Simulation summary

Formula  Theory  Remark  ΔE of dissociation at 0 K [eV]
LaF⁺ → F⁺ + La (gas phase)  ωB97M-V//ωB97X-D3(BJ)  not checked against measurements; includes a large, rough spin-orbit shift; an atom's spin-orbit lowering may be too small  18.58